Calculations on LiScSb (P4/nmm, No. 129) with r2SCAN+rVV10 yield a G of 16 GPa and a Young's modulus of 42 GPa.